First-principles data

HSE06 hybrid DFT gives V_O near the m-HfO₂(001)/a-SiO₂ interface (2.2 Å into the amorphous SiO2 from interface 1, total charge 0, reaction: among the atoms of Si-Si + HCl, a step that breaks Si-Si and Cl-H and forms Hf-Cl, Hf-O, Si-Cl, Si-O and Si-H) (remark: one path at one site in one model; a more direct path may be much lower; HSE06 and r2SCAN have different tops; r2SCAN's zero-point terms may not suit the hybrids; not checked against measurements) an energy of the transition state relative to the neutral site alone and HCl in the gas of 0.99 eV.